formula	functional	result
SiClF* on Co/Si-terminated CoSi(100)	rev-vdW-DF2	nearest-neighbour Si_ads–Co_surf distance 2.25 Å; shortest Si_ads–Si_surf distance 2.56 Å; nearest-neighbour Cl_ads–Co_surf distance 2.39 Å; d(F–Si) in the adsorbate 1.62 Å; d(Si–Cl) in the adsorbate 2.26 Å
SiH3_ads on cobalt (0001)	rev-vdW-DF2	nearest-neighbour Si_ads–Co_surf distance 2.23 Å; nearest-neighbour H_ads–Co_surf distance 1.58 Å; largest Si-H bond length inside the adsorbate 1.76 Å